Calculated properties

Formula; Space group; Case; Theory; Remark; Result
Co(iPr-amd)2 adsorbed on Si-terminated CoSi2(111) precovered with 2.0 N(CH3)2 per nm²; -; 1.49 nm² cell, iPr-amd: N,N'-diisopropylacetamidinate; rev-vdW-DF2; this method missed its lab check on clean surfaces; adsorption energy (negative if bound) -1.37 eV
monoclinic hafnium dioxide; P21/c, monoclinic; bromine replacing oxygen, charge 0, spin 1/2, on the O site with 3 Hf at a mean 2.08 Å, about C1 symmetry, nucleus: O with 4 Hf at 2.08 to 2.29 Å, 2.08 Å from the atom with the most spin; PBEsol on HSE06 geometries; -; "isotropic ¹⁷O hyperfine coupling a 1.91 MHz; axial ¹⁷O hyperfine coupling b (A∥ = a + 2b) -6.14 MHz; quadrupole coupling eQVzz/h of ¹⁷O -0.42 MHz; net spin on the atom (in its Voronoi cell) 0.073 electrons"
tetragonal (P42/nmc) ZrO2 with Ga on 12.5% of the cation sites and compensating vacancies on 3.12% of the O sites; -; clamped to the polar phase's (111) plane at 0% biaxial strain, in its own lowest orientation, one quasi-random Zr28Ga4O62 cell; r²SCAN+rVV10; the tetragonal cell is distorted, and is tetragonal only on average; "volume per cation site 33.52 Å³; mean in-plane stress (positive if tensile) 1.8 GPa"
amorphous indium-zinc oxide (1:5 In:Zn); -; "Zn atom (neighbours O at 1.98, 2.02, 2.04 and 2.25 Å; H at 1.85 Å; nearest metal In at 3.09 Å; 1.85 Å from the defect) at an O vacancy holding one H (charge -1; as H on metal; the missing O was bonded to 2 In and 1 Zn; nearest metals In at 1.7 Å, Zn at 1.8 Å, In at 2.6 Å, Zn at 2.8 Å and In at 3.0 Å)"; r²SCAN ΔSCF; "not checked against measurements; a learned potential made the glass; it may ionize in a larger cell; metals trap two of the electrons, and in HSE06 such forms are almost never as stable as charge +1; without the cell's charged background, about 0.2 eV higher per unit of positive charge"; core-level Zn 2p binding-energy shift (relative to its element's mean in the defect-free film) -0.29 eV